{"formula": "GaAlAsSb", "sg": "R3m", "case": "+1.6% biaxial strain in the (0001) plane", "xc": "DFT (PBE)", "calculated lowest direct bandgap [eV]": 0.197}
{"formula": "CdHg5Se6", "sg": "P1", "xc": "HSE06@PBE", "calculated lowest direct bandgap [eV]": 1.464}